Computed values

crystal  symmetry  system  functional  theoretical band gap [eV]
MoSeTe  No. 6  (001) biaxial strain, ε = -1.5%  optB88-vdW  0.00
pyrite-type N2Pt  -  [001] axis strained by +1.5%, remaining dimensions unchanged  HSE06  2.48